Within DFT (r2SCAN), Hf₂Zr₅N₈ (hafnium zirconium nitride) (R3̄m, no. 166) is found to have a volume per atom of 12.1 Å³/atom.